Computed values

1. surface dissociation step SiH₂F* + * → SiHF* + H* on Ni/Si-terminated NiSi(111): harmonic transition-state theory on RPBE//rev-vdW-DF2 log10 of the forward rate constant in s⁻¹ at 200 °C 7.6, log10 of the forward rate constant in s⁻¹ at 300 °C 8.5, log10 of the forward rate constant in s⁻¹ at 400 °C 9.1, log10(k_rev/s⁻¹) at 300 °C, per site at unit coverages 4.6
2. non-crystalline In-Zn oxide of metal composition In:Zn = 1:1, In atom (neighbours O at 2.11, 2.12, 2.15, 2.19, 2.24 and 2.36 Å; nearest metal In at 3.12 Å; 2.94 Å from the defect) at interstitial H (charge +1; as a hydroxyl; nearest metals Zn at 2.5 Å, Zn at 2.5 Å, In at 2.8 Å, In at 2.9 Å and In at 3.1 Å): LAK on r²SCAN geometries (remark: such values missed their lab check, which had only other elements; a learned potential made the glass) indium-115 quadrupolar coupling C_Q 66 MHz, asymmetry η_Q of the quadrupole coupling tensor 0.46
3. α-cristobalite SiO2(101) with 4.9 Si-CH3 per nm², etch step (*O)3Si(CH3) + HCl(g) → (*O)3SiCl + CH4(g) (HCl replacing CH3), 1.63 nm² cell: rev-vdW-DF2//r²SCAN+rVV10 (remark: r2SCAN+rVV10 missed its lab check on barriers) reaction barrier measured from the adsorbed initial state 1.93 eV, transition-state energy relative to the separated reactants 1.61 eV, backward barrier from the surface-bound products 2.72 eV, largest forward energy span between any two states of the reaction profile, including desorption 1.93 eV
4. Ag [Fm-3m], free-standing 1.31 nm diameter [100] nanowire, 32 atoms per repeat: r2SCAN mean relative bond-length change Δd/d_0 on relaxing the ideal bulk-truncated structure -0.9 %, maximum internuclear distance across the wire 11.7 Å